Calculated properties

triclinic In7As6Sb (space group P1), substitutional tin on the arsenic site (site 5 of 6), 1 in 12 / DFT-HSE06 / calculated electronic gap between occupied and empty levels: 0.000 eV
monoclinic Sn4Ge4BSi15 (space group Cm) / DFT-HSE06 / calculated electronic gap between occupied and empty levels: 0.000 eV
Cd2Sn2As3Sb (space group C2), Se substituting for As (site 1 of 2), 1 in 12 / DFT-HSE06 / calculated electronic gap between occupied and empty levels: 0.000 eV
HgFeC4N4S4 (space group I-4) / DFT-HSE06 / calculated electronic gap between occupied and empty levels: 2.401 eV / maximum local spin moment: 3.604 μB
monoclinic NbTaP2 (space group C2), neutral phosphorus vacancy defect (site 3 of 4), 36-atom cell / DFT-HSE06 / calculated electronic gap between occupied and empty levels: 0.000 eV
beta-Y2Si2O7 (space group C2/m), Mo substituting for Si, 1 in 6 / DFT-PBEsol / calculated electronic gap between occupied and empty levels: 1.121 eV
tetragonal SnCu2MgTe4 (space group I-42m), substitutional bismuth on the tin site, 1 in 4 / DFT-PBEsol / calculated electronic gap between occupied and empty levels: 0.000 eV
orthorhombic ZnRb2Ge (space group Cmcm), neutral zinc vacancy defect, 32-atom cell / WC / calculated electronic gap between occupied and empty levels: 0.000 eV